Computed values

Compound; Symmetry; System; Theory; Remark; Result; measured
α-cristobalite silicon dioxide; P41212, no. 92; (001) surface plane, 10.7 Å film; DFT (LDA); -; electron affinity 4.8 eV; SiO2 (phase not stated): electron affinity = 0.9 eV
magnesia; Fm-3m, no. 225; Mg-site Cu, 1 in 16; DFT-PBEsol; -; "total spin magnetic moment of the cell 0.999 μ_B; maximum local spin moment 0.602 μ_B"; -
NaBiS2; Fdd2; (010) surface, 8.8 Å film; DFT-r2SCAN; doubtful: it includes the strain energy of another functional's geometry; surface energy 0.3 J/m^2; -
manganese phosphorus triselenide; C2/m, no. 12; two-dimensional (2D) nanosheet, 2 layers; rev-vdW-DF2; -; cleaving energy 0.3 J/m^2; -
Sc6Se3Te4S2; -; two-dimensional (2D) nanosheet; DFT-PBE; doubtful; ionization potential (IP) 5.8 eV; -
AuCu3-type YSn3; Pm-3m, no. 221; -; DFT-r2SCAN; -; DOS near E_F (about ±0.4 eV) 0.468 states/eV per atom; -
TiRu2Cu; P4/mmm, no. 123; (110) surface plane, 6.5 Å film; DFT-PBEsol; -; "average nearest-neighbor distance ⟨d_NN⟩ 2.523 angstrom; extent of the slab's atomic coordinates along the surface normal 4.511 angstrom; separation of the closest pair of atoms 2.468 angstrom"; -
Ba2ZrSnO6; P4/mmm, no. 123; -; MACE-MPA-0 (machine-learned potential); -; bulk modulus K 138 GPa; -
alpha-gallium; -; Sn substitutional, 1 in 32; PBE+D3; -; DOS near E_F (about ±0.4 eV) 0.238 states/eV per atom; -
Ru2GeSi; P21; (001) surface, 9.6 Å film; PET-OMAD-S (machine-learned potential); -; surface energy 2.4 J/m^2; -
KInTe2; I4/mcm, no. 140; (101) surface plane, 5.7 Å film; rSCAN; -; electron affinity 2.6 eV; -
In4PAs3; Amm2, no. 38; As-site Sn (site 2 of 2), 8.33% Sn; DFT-PBEsol; doubtful; "total spin magnetic moment of the cell 0.002 μ_B; maximum local spin moment 0.000 μ_B"; -